DFT results

[derived from AMSET without the carriers' screening of phonons (r2SCAN's bands fitted to HSE06's, with spin-orbit coupling), and from the phonons' Boltzmann equation (r2SCAN)] LuAgMgTe3 [R3m], temperature: 300: dimensionless figure of merit at 600 K, optimised over electron concentration, with the phonon thermal conductivity scaled from 300 K = 1.35
[DFT-HSE06] platinum(IV) selenide [Fd-3m]: calculated Eg = 1.34 eV; vs experimental value: PtSe2 (1T, P-3m1): band gap 0.62 eV (film, bilayer, scanning tunneling spectroscopy)
[an independent-particle absorption spectrum (r2SCAN, shifted to HSE06's gap)] Ca7Si3O [Cmcm]: photon energy at α = 1 × 10⁴ cm⁻¹ = 0.22 eV, long-wavelength birefringence in the independent-particle approximation = 2.280, spread in the absorption edge across light polarizations = 0.40 eV, zero-frequency IPA refractive index n(0) = 4.50, ε∞ (IPA) = 20.23, photovoltaic efficiency limit for an absorber thickness of 50 nm = 1.1 %
[Boltzmann equation in r2SCAN+U] WBO3 [P63/m]: relative contribution of phonon coherences to the lattice thermal conductivity at 300 K (BTE, r2SCAN+U) = 0.68 %, mean relative phonon linewidth at 300 K (BTE, r2SCAN+U) = 1.04 %
[r2SCAN+U] strontium thorium vanadium oxide SrTh4V6O24 [C2]: magnetic moment = 0.00 μB per atom
[DFT-r2SCAN] silver zinc tin telluride Ag2ZnSnTe4 [I-4], (1 0 0) facet: surface energy per unit area = 0.41 J m-2
[strained cells' stresses (r2SCAN+rVV10)] aluminium antimonide [F-43m]: longitudinal elastic constant cl (input to AMSET) = 100 GPa
[DFT-r2SCAN] Ti5O9(SO3) [P-1], (1 0 0) facet: ionization potential = 7.32 eV
[DFT-r2SCAN] lanthanum bismuth aluminum sulfide LaBiAl2S6 [Pmn21]: average volume per atom = 22.7 Å3/atom
[an optimally tuned hybrid (PBE-based, with a spin-orbit correction)] 3R-tungsten(IV) selenide [R3m]: calculated Eg^dir − Eg (optimally tuned hybrid) = 0.37 eV
[rev-vdW-DF2] Be2B3C2N7 [Cm]: theoretical density = 2.28 g/cc, formation energy ΔEcp relative to the most competing phases = 22 meV per atom
[DFT-HSE06] lead zirconium oxide Pb2ZrO6 [Pbcn]: magnetic moment = 0.00 μB per atom
[r2SCAN+U] iron gold rhodium oxide FeAu2RhO4 [P2/m]: site magnetic moment (max.) = 3.98 μB, magnetisation μ0M = 0.00 T, FM stabilisation energy against the most favourable competing order = -10 meV per magnetic atom
[DFT-PBEsol] Al20Si4P15 [Pmma]: magnetic moment = 0.00 μB per atom
[DFT-r2SCAN] CaDyTiNbO4N2 [Pc]: ΔEf = -2.78 eV/atom
[r2SCAN+rVV10] stannite-type Cu2CdSiTe4: κL along a at 300 K (BTE, r2SCAN) = 5.40 W/m·K, phonon thermal conductivity along b at 300 K from r²SCAN Boltzmann transport calculations = 5.40 W/m·K, r2SCAN BTE lattice thermal conductivity along c at 300 K = 4.26 W/m·K, phonon mean-free-path at a normalised accumulated thermal conductivity of 0.5 at 300 K (Peierls–Boltzmann equation, r²SCAN) = 119.4 nm, mean κ_lat at 300 K with no phonon–isotope scattering (r2SCAN phonon BTE) = 5.09 W/m·K, 4-phonon to total scattering rate ratio for heat-carrying modes (phonon BTE, r2SCAN, 300 K) = 17.9 %